compound; space group; case; theory; remark; result
baddeleyite (zirconium(IV) oxide); -; Zr-site Ba (Ba_Zr), spin magnetic moments of 1 and 0 μB in charge states -1 and -2, respectively; HISS + one-dimensional multiphonon theory with HSE06 coupling; "one charge is never the lowest (negative U); the host also self-traps holes; from an extrapolated curve; near or past the s-wave limit, so it only shows fast capture; depends on where the coupling is taken; such values missed their lab check badly, and real capture can be far faster"; direct multiphonon capture cross-section at 300 K (hole capture at charge -2) 2.4e-14 cm²
H-terminated Si(111) with 5.2 H per nm² replaced by F; -; one impact of a neutral 50 eV Ar atom, θ = 0°, impact point 0.1 Å from the uppermost Si atom, impact parameter 0.10 Å to an H at +1.5 Å and 0.10 Å to an Si at 0 Å relative to the top, T_s = 0 K; r2SCAN molecular dynamics; "not checked against measurements; one trajectory, not a mean"; "number of the slab's bonds left broken (between the atoms that remain, after relaxing) 5; number of new bonds in the slab (between the atoms that remain, after relaxing) 9"
grain boundary diffusion of H along the Σ3(112)[1-10] symmetric tilt boundary of fcc Cu; -; -; DFT-r2SCAN; this method missed its lab check; "migration barrier of the interstitial H (along [1-10]) 0.18 eV; migration barrier of the interstitial H (along [11-1]) 0.43 eV"
fluorinated monoclinic ZrO2(-111), with 18.0 F per nm²; -; "reaction Zr* + F* + SiH4(g) → ZrH* + SiH3F(g) at a top Zr atom (originally bonded to 6 F; already out on the surface, 6.4 Å from its lattice site), in a rebuilt form of the surface, 1.33 nm² cell"; ωB97M-V//r2SCAN+rVV10; "not checked against measurements; includes a rearrangement of the surface; the surface has many rebuilt forms, and lower ones may exist; the surface is metastable, as it has a lower form"; reaction energy of the ligand's uptake 0.93 eV
the aqueous equilibrium [V(H2O)6]³⁺ + C5H7O2⁻ ⇌ [V(C5H7O2)(H2O)4]²⁺ + 2 H2O; -; ligand, in any protonation state: acetylacetonate; r2SCAN-D4/SMD//B3LYP-D4 with 12 explicit outer waters; "the same calculation in ωB97M-V/SMD missed its lab check; the method's mean absolute error on like measurements is 2.9 log units"; log10 of the binding constant at 25 °C 14.6
zinc-blende indium(III) arsenide; -; Br substituting for As, charge +2, defect conc. 1E20 cm-3, w/o free-carrier scattering; PBEsol (partly with r2SCAN force constants) + T-matrix and Boltzmann transport; "the same calculation in r2SCAN missed its lab check on dopants that give free carriers; the host's gap nearly or wholly closes in this functional"; lattice thermal conductivity at 300 K (with only the defect's mass change) 20.8 W/(m K)
gas-phase dissociative electron attachment e⁻ + P(NEt2)2(OH) → P(NEt2)2 + OH⁻; -; -; r2SCAN-D4//ωB97X-D3(BJ); not checked against measurements; thermochemical threshold energy at 0 K 2.31 eV
nitrogen on the oxygen site near the interface of a-Al2O3 on a-InGa3Zn2O8; -; 0.2 Å into the amorphous InGa3Zn2O8 from interface 1, at a site bonded to 1 Al + 1 Ga + 1 Zn, Fermi level at the VBM of amorphous InGa3Zn2O8, against N2 molecules and O2 molecules; DFT-r2SCAN; "one site in one model; a nearby site is lower; a lower state of another sort isn't counted; includes a wider rearrangement of the stack; not converged with the cell's size; not checked against measurements"; formation energy (charge +3) 1.28 eV
4H-carborundum; P63mc; Sc-B pair (Sc_Si–B_Si), 4H polytype, charge -1, spin 1/2, on the hexagonal site of Si and the quasi-cubic site of Si, about Cs symmetry, nucleus: Si with 4 C at 1.87 to 1.90 Å, 1.88 Å from the atom with the most spin, mean of 2 alike; DFT-HSE06; the isotropic part lacks core polarization; "principal ²⁹Si hyperfine value (smallest in size) 29.6 MHz; principal ²⁹Si hyperfine value (middle in size) 30.1 MHz; principal ²⁹Si hyperfine value (largest in size) 30.9 MHz"
gaseous InCl3(CO)⁻; -; doublet, in loosely held pieces, anion of: carbonyltrichloroindium; ωB97X-D3(BJ); -; "shortest In-Cl distance 2.423 Å; In-C distance 3.688 Å"
Hf0.5Zr0.5O2 in the antipolar Pbca structure, dual-substituted on the cation sublattice with 6.25% La and 6.25% Ta; -; +2% biaxial strain relative to the polar phase's (001) plane, lowest-energy orientation for this phase, one Hf14Zr14La2Ta2O64 SQS cell; DFT-PBEsol; not checked against measurements; energy relative to the polar Pca21 film -15.0 meV per formula unit
the aqueous cleavage of the Si-N bond of Si(NH2)3-NH2 (a cluster model of silicon nitride) by H3PO4 with H3O⁺; -; 3 further explicit waters, etchant at 1 mol/L, its parts already together, associative path; ωB97M-V/C-PCM//B3LYP-D4; "this method missed its lab check; ωB97M-V's Si-N barriers are far below those from measured etch rates"; "Gibbs energy barrier at 25 °C (largest rise from the reactants or any minimum reached first) 72.6 kJ/mol; log10 of the Eyring rate per bond in s⁻¹ (25 °C, 1 mol/L of preassociated etchant) 0.1"
wurtzite AlN alloyed with In and Gd at 4.17% and 4.17% of the cation sites, respectively; -; no applied stress, one quasirandom Al44In2Gd2N48 supercell, single-domain homogeneous reversal by way of the h-BN-type structure; DFT-PBEsol; not checked against measurements; "switching barrier 211.9 meV per formula unit; energy of the reversed state relative to the start, with the dopants left in place 2.0 meV per formula unit; spontaneous polarization (half the charge switched along c) 129.0 μC/cm²"
zinc telluride (ZnTe); F-43m; under uniaxial tension along [110], all other stress components relaxed; DFT-PBEsol; -; "true tensile stress (at 1% tensile strain) 0.65 GPa; true tensile stress (at 2.5% tensile strain) 1.55 GPa; true tensile stress (at 5% tensile strain) 2.92 GPa; true tensile stress (at 7.5% tensile strain) 4.09 GPa; true tensile stress (at 10% tensile strain) 5.10 GPa; true tensile stress (at 12.5% tensile strain) 5.92 GPa"
Mo3Al; Pm-3n; Cr3Si-type structure, in shear on (011) along [100], other stresses relaxed; DFT-r2SCAN; -; stiffness of the softest long-wavelength acoustic wave (at 28% shear strain) 17.4 GPa
gas-phase ion-pair formation e⁻ + AlCl3(PMe3) → AlCl3⁻ + PMe3⁺ + e⁻; -; -; CCSD(T)//ωB97X-D3(BJ); not checked against measurements; thermochemical threshold energy at 0 K 8.06 eV